Within ωB97M-V//ωB97X-D3(BJ), the product complex of the gas-phase reaction Ru(C2H5)Cp(CO)2 + SiCl(OSiH3)3 → RuCpCl(CO)2 + Si(OSiH3)3(CH2CH3) (singlet; second reactant: a molecular model of a chloride; surface modeled: silica) (remark: not checked against measurements) is found to have an enthalpy at 298 K relative to the separated reactants of -39.8 kJ/mol. the reactant complex of the gas-phase reaction CoCp(CO) + SiH3NHSiH3 → CoH(N(SiH3)2)Cp(CO) (triplet; second reactant: a molecular model of an imide bridge; surface modeled: silicon nitride) was studied in PBE0-D3(BJ)//ωB97X-D3(BJ) (remark: not checked against measurements), where its enthalpy at 298 K relative to the separated reactants equals -41.5 kJ/mol. Within r2SCAN-D4//ωB97X-D3(BJ), an intermediate of the gas-phase ligand exchange NbCl5 + Al(N(CH3)2)3 → Nb(N(CH3)2)Cl4 + Al(N(CH3)2)2Cl (singlet, with both the old and the new bonds) (remark: not checked against measurements) is found to have an enthalpy at 298 K relative to the separated reactants of -132.1 kJ/mol. Within PBE0-D3(BJ)//ωB97X-D3(BJ), the prereaction complex for the Si(OH)(OSiH3)2(OSiCl2(CH2CH2CH3)) + HCl channel of the gas-phase SiCl3(CH2CH2CH3) + Si(OH)2(OSiH3)2 reaction (singlet; second reactant: a molecular model of a geminal silanol; surface modeled: silica) (remark: not checked against measurements) is found to have an enthalpy at 298 K relative to the separated reactants of -26.6 kJ/mol. Within PW6B95-D3(BJ)//ωB97X-D3(BJ), the reactant complex of the gas-phase ligand exchange Cu(acac)2 + SiH3N(CH3)2 → Cu(N(CH3)2)(acac) + SiH3OC(CH3)(CHC(CH3)(O)) (doublet; acac: acetylacetonate) (remark: not checked against measurements) is found to have an enthalpy at 298 K relative to the separated reactants of -42.7 kJ/mol. Within PW6B95-D3(BJ)//ωB97X-D3(BJ), the reactant-complex minimum on the gas-phase potential energy surface for the silylation ScCl3 + Si2H6 → Sc(SiH3)Cl2 + SiH3Cl (singlet) (remark: not checked against measurements) is found to have an enthalpy at 298 K relative to the separated reactants of -51.0 kJ/mol. the reactant adduct in the vapor-phase ligand-exchange step IrF6 + AlCl3 → IrClF5 + AlCl2F (quartet) was studied in PBE0-D3(BJ)//ωB97X-D3(BJ) (remark: not checked against measurements; strong spin-orbit coupling is left out), where its enthalpy at 298 K relative to the separated reactants equals -99.3 kJ/mol. the post-reaction complex of the abstraction RuCl4 + SiCl3 → RuCl3 + SiCl4 in the gas phase (doublet) was studied in PW6B95-D3(BJ)//ωB97X-D3(BJ) (remark: not checked against measurements; a ground state's spin is unsure), where its enthalpy at 298 K relative to the separated reactants equals -205.1 kJ/mol. the product complex of the gas-phase silylation Mo(CH2CHCH2)Cp(CO)2 + Si2H6 → Mo(SiH3)Cp(CO)2 + SiH3CH2CHCH2 (singlet) was studied in ωB97M-V//ωB97X-D3(BJ) (remark: not checked against measurements), where its enthalpy at 298 K relative to the separated reactants equals -44.7 kJ/mol. the post-reaction complex of the ligand exchange IrCl3 + Al(CH3)3 → Ir(CH3)Cl2 + Al(CH3)2Cl in the gas phase (triplet) was studied in PBE0-D3(BJ)//ωB97X-D3(BJ) (remark: not checked against measurements; strong spin-orbit coupling is left out), where its enthalpy at 298 K relative to the separated reactants equals -276.5 kJ/mol. the product complex of the gas-phase abstraction TiCpCl3 + CH3 → TiCpCl2 + CH3Cl (doublet) was studied in PW6B95-D3(BJ)//ωB97X-D3(BJ) (remark: not checked against measurements), where its enthalpy at 298 K relative to the separated reactants equals -50.2 kJ/mol. the pre-reactive complex of MoO2Br2 and N2H4 in their gas-phase addition to form MoO(NH2NH)(OH)Br2 (singlet) was studied in ωB97M-V//ωB97X-D3(BJ) (remark: not checked against measurements), where its enthalpy at 298 K relative to the separated reactants equals -80.6 kJ/mol. the reactant complex of the gas-phase reaction Si(CH3)2(N(CH3)2)2 + HOSiH2OSiH2OH → Si(CH3)2(N(CH3)2)(OSiH2OSiH2OH) + HN(CH3)2 (singlet; second reactant: a molecular model of a pair of neighbouring silanols; surface modeled: silica) was studied in PBE0-D3(BJ)//ωB97X-D3(BJ) (remark: not checked against measurements), where its enthalpy at 298 K relative to the separated reactants equals -64.7 kJ/mol. the reactant complex of the gas-phase oxidative addition RhCp(CO) + SiH2Cl2 → Rh(SiH2Cl)CpCl(CO) (singlet) was studied in PBE0-D3(BJ)//ωB97X-D3(BJ) (remark: not checked against measurements), where its enthalpy at 298 K relative to the separated reactants equals -74.7 kJ/mol. the reactant complex for gas-phase abstraction from In(CH3)3 by OH to give In(CH2)(CH3)2 and H2O (doublet) was studied in r2SCAN-D4//ωB97X-D3(BJ) (remark: not checked against measurements), where its enthalpy at 298 K relative to the separated reactants equals -161.4 kJ/mol. Within ωB97M-V//ωB97X-D3(BJ), an intermediate of the gas-phase ligand exchange Ru(C2H5)Cp(CO)2 + Al(CH3)3 → Ru(CH3)Cp(CO)2 + Al(C2H5)(CH3)2 (singlet, with both the old and the new bonds) (remark: not checked against measurements) is found to have an enthalpy at 298 K relative to the separated reactants of 114.1 kJ/mol. the pre-reactive complex for the protonolysis reaction NbCl5 + CH3OH → Nb(CH3O)Cl4 + HCl in the gas phase (singlet) was studied in r2SCAN-D4//ωB97X-D3(BJ) (remark: not checked against measurements), where its enthalpy at 298 K relative to the separated reactants equals -76.2 kJ/mol. Within r2SCAN-D4//ωB97X-D3(BJ), the product complex of the gas-phase oxygen transfer RhCl(PF3) + N2O → RhOCl(PF3) + N2 (triplet) (remark: not checked against measurements) is found to have an enthalpy at 298 K relative to the separated reactants of -212.2 kJ/mol. the pre-reaction complex of the gas-phase oxidative addition Ru(CO)3 + HI → RuHI(CO)3 (singlet) was studied in PBE0-D3(BJ)//ωB97X-D3(BJ) (remark: not checked against measurements), where its enthalpy at 298 K relative to the separated reactants equals -92.6 kJ/mol. Within r2SCAN-D4//ωB97X-D3(BJ), the post-reaction complex of the ligand exchange In(CH3)3 + Zn(C2H5)2 → In(C2H5)(CH3)2 + Zn(C2H5)(CH3) in the gas phase (singlet) (remark: not checked against measurements) is found to have an enthalpy at 298 K relative to the separated reactants of -36.3 kJ/mol. an intermediate of the gas-phase oxidative addition Rh(acac) + H2 → RhH2(acac) (triplet, with both the old and the new bonds; acac: acetylacetonate) was studied in r2SCAN-D4//ωB97X-D3(BJ) (remark: not checked against measurements; a ground state's spin is unsure), where its enthalpy at 298 K relative to the separated reactants equals -100.9 kJ/mol. the Al(CH3)2Cl···(CH3)2NNH2 reactant complex on the gas-phase protonolysis pathway to Al(CH3N(CH3)NH)(CH3)2 + HCl (singlet) was studied in ωB97M-V//ωB97X-D3(BJ) (remark: not checked against measurements), where its enthalpy at 298 K relative to the separated reactants equals -132.3 kJ/mol. the reactant complex (RC) for the insertion reaction TiF4 + SiCl2 → Ti(SiCl2F)F3 in the gas phase (singlet) was studied in ωB97M-V//ωB97X-D3(BJ) (remark: not checked against measurements), where its enthalpy at 298 K relative to the separated reactants equals -38.9 kJ/mol. the reactant complex of the gas-phase abstraction Ru(CH2CHCHCH2)(PhEt) + CH3 → Ru(cyclo[C(CH2CH2)CHCHCHCHCH])(CH2CHCHCH2) + CH4 (doublet; PhEt: ethylbenzene) was studied in PW6B95-D3(BJ)//ωB97X-D3(BJ) (remark: not checked against measurements), where its enthalpy at 298 K relative to the separated reactants equals -5.4 kJ/mol.